Within r2SCAN+rVV10 shifted to the HSE06 gap, C₁₆H₁₂CuN₈ [C2/c, #15] is found to have a refractive index in the long-wavelength limit of 1.70, a high-frequency relative permittivity of 2.90, an index of refraction at 589 nm of 1.73, a long-wavelength refractive-index anisotropy of 0.198, a refractive-index anisotropy at 589 nm of 0.213 and an Abbe number (νd) of 37.
Within r2SCAN+rVV10 shifted to the HSE06 gap, TmAgTe₂ [P3̄m1, #164] is found to have a refractive index in the long-wavelength limit of 3.23, a high-frequency relative permittivity of 10.4, an index of refraction at 589 nm of 4.31, a long-wavelength refractive-index anisotropy of 0.038, a refractive-index anisotropy at 589 nm of 0.498 and a photon energy hν at the 1 per micron onset of direct absorption of 1.89 eV.
FrMo₃O₈ [P3̄m1, #164] was studied in r2SCAN+U shifted to the HSE06 gap, where its refractive index in the long-wavelength limit equals 2.03, its high-frequency relative permittivity equals 4.13, its index of refraction at 589 nm equals 2.24, its long-wavelength refractive-index anisotropy equals 0.045, its refractive-index anisotropy at 589 nm equals 0.157 and its photon energy hν at the 1 per micron onset of direct absorption equals 2.41 eV.
Within r2SCAN shifted to the HSE06 gap, Ca₄SiP₄ [P4₂/nmc, #137] is found to have a refractive index in the long-wavelength limit of 2.83, a high-frequency relative permittivity of 8.02, an index of refraction at 589 nm of 3.38, a long-wavelength refractive-index anisotropy of 0.049, a refractive-index anisotropy at 589 nm of 0.191 and a photon energy hν at the 1 per micron onset of direct absorption of 1.81 eV.
maricite sodium nickel phosphate [Pnma, #62] was studied in r2SCAN+U shifted to the HSE06 gap, where its refractive index in the long-wavelength limit equals 1.70, its high-frequency relative permittivity equals 2.89, its index of refraction at 589 nm equals 1.72, its long-wavelength refractive-index anisotropy equals 0.013, its refractive-index anisotropy at 589 nm equals 0.015 and its Abbe number (νd) equals 54.
Within r2SCAN shifted to the HSE06 gap, Cs₂NpNb₃O₁₂ [R3̄m, #166] is found to have a refractive index in the long-wavelength limit of 2.14, a high-frequency relative permittivity of 4.58, an index of refraction at 589 nm of 2.23, a long-wavelength refractive-index anisotropy of 0.053, a refractive-index anisotropy at 589 nm of 0.051 and a photon energy hν at the 1 per micron onset of direct absorption of 3.44 eV.
Within r2SCAN shifted to the HSE06 gap, LiY₂AgSe₄ [P2/m, #10] is found to have a refractive index in the long-wavelength limit of 2.57, a high-frequency relative permittivity of 6.60, an index of refraction at 589 nm of 2.77, a long-wavelength refractive-index anisotropy of 0.096, a refractive-index anisotropy at 589 nm of 0.141 and a photon energy hν at the 1 per micron onset of direct absorption of 2.95 eV.
Li₃ScBr₄Cl₂ [C2, #5] was studied in r2SCAN shifted to the HSE06 gap, where its refractive index in the long-wavelength limit equals 1.82, its high-frequency relative permittivity equals 3.31, its index of refraction at 589 nm equals 1.86, its long-wavelength refractive-index anisotropy equals 0.052, its refractive-index anisotropy at 589 nm equals 0.063 and its Abbe number (νd) equals 28.
Within r2SCAN shifted to the HSE06 gap, RhGeTe [P21] is found to have a refractive index in the long-wavelength limit of 5.13, a high-frequency relative permittivity of 26.3, an index of refraction at 589 nm of 4.74, a long-wavelength refractive-index anisotropy of 0.155, a refractive-index anisotropy at 589 nm of 0.035 and a photon energy hν at the 1 per micron onset of direct absorption of 0.60 eV.
Within r2SCAN shifted to the HSE06 gap, Na₂ZrGe₂O₇ [P1̄, #2] is found to have a refractive index in the long-wavelength limit of 1.73, a high-frequency relative permittivity of 3.00, an index of refraction at 589 nm of 1.76, a long-wavelength refractive-index anisotropy of 0.049, a refractive-index anisotropy at 589 nm of 0.053 and an Abbe number (νd) of 44.
RbBiCl4 [C2/c] was studied in r2SCAN shifted to the HSE06 gap + SOC, where its refractive index in the long-wavelength limit equals 1.87, its high-frequency relative permittivity equals 3.51, its index of refraction at 589 nm equals 1.95, its long-wavelength refractive-index anisotropy equals 0.071, its refractive-index anisotropy at 589 nm equals 0.074 and its Abbe number (νd) equals 14.
Within r2SCAN+U shifted to the HSE06 gap, Ni₅(PO₄)₄ [P1̄, #2] is found to have a refractive index in the long-wavelength limit of 2.34, a high-frequency relative permittivity of 5.48, an index of refraction at 589 nm of 1.67, a long-wavelength refractive-index anisotropy of 0.763, a refractive-index anisotropy at 589 nm of 0.500 and a photon energy hν at the 1 per micron onset of direct absorption of 1.29 eV.
Within r2SCAN shifted to the HSE06 gap, ScGa₃N₄ [Cm, #8] is found to have a refractive index in the long-wavelength limit of 2.31, a high-frequency relative permittivity of 5.32, an index of refraction at 589 nm of 2.39, a long-wavelength refractive-index anisotropy of 0.022, a refractive-index anisotropy at 589 nm of 0.027 and an Abbe number (νd) of 22.
Fe(C4H4N8)(SCN)2·2H2O [P-1] was studied in r2SCAN+rVV10 shifted to the HSE06 gap, where its refractive index in the long-wavelength limit equals 2.07, its high-frequency relative permittivity equals 4.27, its index of refraction at 589 nm equals 1.88, its long-wavelength refractive-index anisotropy equals 0.557, its refractive-index anisotropy at 589 nm equals 0.833 and its photon energy hν at the 1 per micron onset of direct absorption equals 1.90 eV.
Within r2SCAN+U shifted to the HSE06 gap, CuZnNiF₆ [P4₂nm, #102] is found to have a refractive index in the long-wavelength limit of 1.52, a high-frequency relative permittivity of 2.32, an index of refraction at 589 nm of 1.53, a long-wavelength refractive-index anisotropy of 0.003, a refractive-index anisotropy at 589 nm of 0.002 and an Abbe number (νd) of 67.
C₁₃H₁₄BrNO [P2₁, #4] was studied in r2SCAN+rVV10 shifted to the HSE06 gap, where its refractive index in the long-wavelength limit equals 1.75, its high-frequency relative permittivity equals 3.08, its index of refraction at 589 nm equals 1.80, its long-wavelength refractive-index anisotropy equals 0.301, its refractive-index anisotropy at 589 nm equals 0.345 and its Abbe number (νd) equals 23.